Within TASK on r²SCAN geometries, monoclinic Ga2O3 (β phase, C2/m) with a substitutional Nb density of 9.5×10²⁰/cm³ (2.5% of the Ga lattice sites) (charge-neutral periodic doping, site bonded to 6 oxygen atoms, cell fixed to the undoped r2SCAN lattice, dopant site symmetry m, no spin-orbit interaction) (remark: not checked against measurements; its carriers are neither clearly free nor bound) is found to have a change in energy on doping of the lowest component of the split majority-spin conduction band edge of -0.139 eV, a spectral weight (lowest level of the split CB edge, majority spin) of 9 %, a shift ΔE of the second-lowest CBM-derived majority-spin level upon doping of 0.060 eV and a spectral weight of the second-lowest level into which the conduction band edge splits (majority spin) of 88 %.
3C-SiC (space group F-43m) doped with 1.5×10²¹ cm⁻³ Te occupying 3.12% of the C sites (without spin-orbit coupling, periodic arrangement of neutral dopant atoms, undoped bulk r2SCAN cell dimensions) was studied in LAK on r²SCAN geometries (remark: not checked against measurements), where its energy shift on doping of the lowest component of the split conduction band minimum equals -0.963 eV, its spectral weight of the lowest level of the split conduction band edge equals 31 %, its shift of the second-lowest split CBM level upon doping equals 0.014 eV and its fraction of conduction-band-edge spectral weight in the second lowest of the split levels equals 66 %.
Within LAK on r²SCAN geometries, 3C-SiC (space group F-43m) doped with 1.8×10²¹ cm⁻³ Te occupying 3.7% of the C sites (without spin-orbit coupling, periodic arrangement of neutral dopant atoms, undoped bulk r2SCAN cell dimensions) (remark: not checked against measurements; its carriers just fill a band of the ordered array, and might be free in a random alloy) is found to have an energy shift on doping of the lowest component of the split conduction band minimum of -0.491 eV, a spectral weight of the lowest level of the split conduction band edge of 89 %, a shift of the second-lowest split CBM level upon doping of 2.037 eV and a fraction of conduction-band-edge spectral weight in the second lowest of the split levels of 8 %.
Within DFT-r2SCAN, heavily oxygen-doped InAs (F-43m, 1.1×10²¹ dopant atoms/cm³ on 6.25% of the arsenic sites) (periodically repeated neutral impurity, at the pure host's r2SCAN+rVV10 lattice constants, SOC not included) (remark: not checked against measurements; its carriers are neither clearly free nor bound; the conduction band edge is ill-defined) is found to have an energy shift on doping of the lowest component of the split conduction band minimum of -0.787 eV, a spectral weight of the lowest level of the split conduction band edge of 71 %, a shift of the second-lowest split CBM level upon doping of 1.458 eV and a fraction of conduction-band-edge spectral weight in the second lowest of the split levels of 23 %.
Within HSE06 on r²SCAN geometries, tellurium-doped silicon (Fd-3m) with a substitutional dopant concentration of 7.7×10²⁰ cm⁻³ (1.56 at.%) (without spin-orbit coupling, periodic arrangement of neutral dopant atoms, undoped bulk r2SCAN cell dimensions) (remark: not checked against measurements) is found to have an energy shift on doping of the lowest component of the split conduction band minimum of -0.214 eV, a spectral weight of the lowest level of the split conduction band edge of 77 %, a shift of the second-lowest split CBM level upon doping of 0.005 eV, a fraction of conduction-band-edge spectral weight in the second lowest of the split levels of 8 %, a doping-induced shift of the third-lowest sublevel of the split conduction band edge of 0.327 eV and a spectral weight of the third-lowest level into which the conduction band edge splits of 12 %.
Si-substituted Ge (Fd-3m, dopant site fraction 3.12%, dopant density 1.4×10²¹ cm⁻³) (regularly spaced neutral dopants, constrained to the pristine r2SCAN cell, no SO coupling, CBM assigned to the L point) was studied in HSE06 on r²SCAN geometries (remark: not checked against measurements), where its energy shift on doping of the lowest component of the split conduction band minimum equals -0.019 eV, its spectral weight of the lowest level of the split conduction band edge equals 75 %, its shift of the second-lowest split CBM level upon doping equals 0.087 eV and its fraction of conduction-band-edge spectral weight in the second lowest of the split levels equals 25 %.
Within LAK on r²SCAN geometries, Si (Fd-3m) with N on 3.12% of the Si sites (1.5×10²¹ cm⁻³) (periodic array of neutral dopants, at the undoped r2SCAN lattice, site symmetry 3m, no spin-orbit coupling) (remark: not checked against measurements; another form is close in energy, and other methods may prefer it) is found to have a shift upon doping of the lowest component of the split minority-spin CBM of -0.138 eV, a share of the minority-spin CBM spectral weight carried by the lowest split level of 56 %, a doping-induced shift of the second-lowest level of the split conduction band edge (minority spin) of 0.362 eV and a host CBM character of the second-lowest CBM-derived minority-spin level of 33 %.
Within HSE06 on r²SCAN geometries, 3C-SiC (F-43m) with As on 6.25% of the C sites (3.0×10²¹ cm⁻³) (periodic array of neutral dopants, at the undoped r2SCAN lattice, no spin-orbit coupling) (remark: not checked against measurements) is found to have an energy shift on doping of the lowest component of the split conduction band minimum of -0.934 eV, a spectral weight of the lowest level of the split conduction band edge of 32 %, a shift of the second-lowest split CBM level upon doping of 0.033 eV and a fraction of conduction-band-edge spectral weight in the second lowest of the split levels of 66 %.
Within DFT-r2SCAN, N-substituted GaAs (F-43m, 1.56% N occupancy on the As site, 3.4×10²⁰ cm⁻³) (without spin-orbit coupling, periodic arrangement of neutral dopant atoms, undoped bulk r2SCAN cell dimensions) (remark: not checked against measurements) is found to have an energy shift on doping of the lowest component of the split conduction band minimum of -0.424 eV, a spectral weight of the lowest level of the split conduction band edge of 51 %, a shift of the second-lowest split CBM level upon doping of 0.234 eV and a fraction of conduction-band-edge spectral weight in the second lowest of the split levels of 42 %.
Te-substituted Si (Fd-3m, dopant site fraction 3.12%, dopant density 1.5×10²¹ cm⁻³) (without spin-orbit coupling, periodic arrangement of neutral dopant atoms, undoped bulk r2SCAN cell dimensions) was studied in HSE06 on r²SCAN geometries (remark: not checked against measurements), where its energy shift on doping of the lowest component of the split conduction band minimum equals -0.396 eV, its spectral weight of the lowest level of the split conduction band edge equals 72 %, its shift of the second-lowest split CBM level upon doping equals 0.165 eV and its fraction of conduction-band-edge spectral weight in the second lowest of the split levels equals 23 %.
S-substituted GaAs (F-43m, 3.12% S occupancy on the As site, 6.9×10²⁰ cm⁻³) (without spin-orbit coupling, periodic arrangement of neutral dopant atoms, undoped bulk r2SCAN cell dimensions) was studied in TASK on r²SCAN geometries (remark: not checked against measurements), where its energy shift on doping of the lowest component of the split conduction band minimum equals -0.179 eV, its spectral weight of the lowest level of the split conduction band edge equals 82 %, its shift of the second-lowest split CBM level upon doping equals 0.181 eV and its fraction of conduction-band-edge spectral weight in the second lowest of the split levels equals 16 %.
Within TASK on r²SCAN geometries, As-substituted Ge (Fd-3m, dopant site fraction 3.12%, dopant density 1.4×10²¹ cm⁻³) (regularly spaced neutral dopants, constrained to the pristine r2SCAN cell, no SO coupling, CBM assigned to the L point) (remark: not checked against measurements) is found to have an energy shift on doping of the lowest component of the split conduction band minimum of -0.436 eV, a spectral weight of the lowest level of the split conduction band edge of 23 %, a shift of the second-lowest split CBM level upon doping of -0.074 eV and a fraction of conduction-band-edge spectral weight in the second lowest of the split levels of 74 %.
Within TASK on r²SCAN geometries, bismuth-doped silicon (Fd-3m) with a substitutional dopant concentration of 7.7×10²⁰ cm⁻³ (1.56 at.%) (without spin-orbit coupling, periodic arrangement of neutral dopant atoms, undoped bulk r2SCAN cell dimensions) (remark: not checked against measurements) is found to have an energy shift on doping of the lowest component of the split conduction band minimum of -0.114 eV, a spectral weight of the lowest level of the split conduction band edge of 82 %, a shift of the second-lowest split CBM level upon doping of 0.066 eV and a fraction of conduction-band-edge spectral weight in the second lowest of the split levels of 11 %.
2H-MoSe2 (P63/mmc) with V on 12.5% of the Mo sites (2.0×10²¹ cm⁻³) (bulk layered crystal, periodic array of neutral dopants, at the undoped r2SCAN+rVV10 lattice, no spin-orbit coupling) was studied in HSE06 on r²SCAN+rVV10 geometries (remark: not checked against measurements; its carriers are neither clearly free nor bound), where its shift upon doping of the lowest component of the split minority-spin CBM equals 0.082 eV, its share of the minority-spin CBM spectral weight carried by the lowest split level equals 64 %, its doping-induced shift of the second-lowest level of the split conduction band edge (minority spin) equals 0.143 eV, its host CBM character of the second-lowest CBM-derived minority-spin level equals 8 %, its shift on doping of the third-lowest level into which the conduction band edge splits (minority spin) equals 0.282 eV and its spectral weight of the third-lowest level into which the conduction band edge splits (minority spin) equals 18 %.
β-Ga2O3 (C2/m) with Ta on 2.5% of the Ga sites (9.5×10²⁰ cm⁻³) (periodic array of neutral dopants, site beside 6 O, at the undoped r2SCAN lattice, no spin-orbit coupling) was studied in TASK on r²SCAN geometries (remark: not checked against measurements), where its change in energy on doping of the lowest component of the split majority-spin conduction band edge equals -0.468 eV, its spectral weight (lowest level of the split CB edge, majority spin) equals 7 %, its shift ΔE of the second-lowest CBM-derived majority-spin level upon doping equals 0.013 eV and its spectral weight of the second-lowest level into which the conduction band edge splits (majority spin) equals 92 %.
2H-MoSe2 (P63/mmc) with Br on 1.56% of the Se sites (5.0×10²⁰ cm⁻³) (bulk layered crystal, periodic array of neutral dopants, at the undoped r2SCAN+rVV10 lattice, no spin-orbit coupling) was studied in LAK on r²SCAN+rVV10 geometries (remark: not checked against measurements), where its energy shift on doping of the lowest component of the split conduction band minimum equals -0.086 eV, its spectral weight of the lowest level of the split conduction band edge equals 55 %, its shift of the second-lowest split CBM level upon doping equals -0.017 eV and its fraction of conduction-band-edge spectral weight in the second lowest of the split levels equals 35 %.